* amorphous SiO2 with 4.1 OH per nm², reaction O-H* + O-BCl2* → (O)2BCl* + HCl (later ligand exchange; following O-H* + BCl3 → O-BCl2* + HCl; the grafted B is bonded to one O and one OH of the surface), 1.45 nm² cell: RPBE//r2SCAN+rVV10 (remark: not checked against measurements; one patch of a glass that a learned potential made) E_rxn to fully separated products -0.55 eV, ΔEr to the adsorbed product state, prior to desorption -0.44 eV, energy needed to release the adsorbed product into the gas phase -0.10 eV
* Cu₂O(100) slab with 5.6 bridge-bonded OH per nm² (native Cu oxide model), reaction RuCpEt(CO)2 → Ru(C5H5)Et(CO)* + CO (RuCpEt(CO)2 = dicarbonyl(cyclopentadienyl)(ethyl)ruthenium), 1.43 nm² periodic slab model: rev-vdW-DF2//r2SCAN+rVV10 (remark: not checked against measurements) ΔE_rxn (separated reactants → adsorbed products) 0.74 eV, reaction energy from the separated reactants to the separated products 1.11 eV, energy cost of desorbing the volatile by-product 0.37 eV
* CH₃OH* fragmentation step giving CH₃* + OH* on an Ru(0001) slab: optB88-vdW//rev-vdW-DF2 (remark: not checked against measurements) ΔrE for separately adsorbed species -0.83 eV
* dissociation of adsorbed P2 into 2 adsorbed P atoms on Mo(321): optB88-vdW//rev-vdW-DF2 (remark: not checked against measurements) ΔrE for separately adsorbed species -1.49 eV